Calculated properties

When tetragonal (P42/nmc) HfO2 with Gd on 3.12% of the cation sites and Ta on 3.12% of the cation sites (stress-free, one quasi-random Hf30GdTaO64 cell) is calculated with r2SCAN+rVV10, the effective coordination number of O is 3.2 and the mean bond length of O is 2.133 Å. When Ge-alloyed polar Pca2₁ Hf0.5Zr0.5O2 with Ge on 6.25% of cation sites ((111) film, +1% biaxial strain, one Hf15Zr15Ge2O64 SQS) is calculated with r2SCAN+rVV10, the effective coordination number of O is 3.2 and the mean bond length of O is 2.112 Å. We ran r2SCAN+rVV10 on tetragonal (P42/nmc) ZrO2 with Al on 6.25% of the cation sites, Y on 6.25% of the cation sites and compensating vacancies on 3.12% of the O sites (stress-free, one quasi-random Zr28Al2Y2O62 cell) and found that its effective coordination number of O is 3.2 and its mean bond length of O is 2.128 Å. When tetragonal (P42/nmc) HfO2 with La on 6.25% of the cation sites and Ta on 6.25% of the cation sites (clamped to the polar phase's (001) plane at -2% biaxial strain, in its own lowest orientation, one quasi-random Hf28La2Ta2O64 cell) is calculated with r2SCAN+rVV10 (remark: the tetragonal cell is distorted, and is tetragonal only on average), the effective coordination number of O is 3.1 and the mean bond length of O is 2.112 Å. When P42/nmc tetragonal Hf0.5Zr0.5O2 containing 12.5% titanium on the metal sites (Hf14Zr14Ti4O64 SQS supercell, one configuration, matched to the polar phase's (111) plane at 0% biaxial strain, own lowest-energy orientation) is calculated with r2SCAN+rVV10 (remark: the tetragonal cell is distorted, and is tetragonal only on average), the effective coordination number of O is 3.0 and the mean bond length of O is 2.095 Å. We ran r2SCAN+rVV10 on Pca2₁ Hf0.5Zr0.5O2 with 6.25% Mg on cation sites, compensated by vacancies on 3.12% of O sites ((111) film, 0% biaxial strain, one Hf15Zr15Mg2O62 SQS) and found that its effective coordination number of O is 3.4 and its mean bond length of O is 2.129 Å. When antipolar orthorhombic (Pbca) Hf0.25Zr0.75O2 with Ge on 6.25% of the cation sites (stress-free, one quasi-random Zr23Hf7Ge2O64 cell) is calculated with r2SCAN+rVV10, the effective coordination number of O is 3.4 and the mean bond length of O is 2.124 Å. When (Y, Ta) co-doped monoclinic ZrO2 (P21/c) with 6.25% Y and 6.25% Ta on the cation sites (Zr28Y2Ta2O64 SQS supercell, one configuration, matched to the polar phase's (001) plane at +2% biaxial strain, own lowest-energy orientation) is calculated with r2SCAN+rVV10, the effective coordination number of O is 3.4 and the mean bond length of O is 2.139 Å.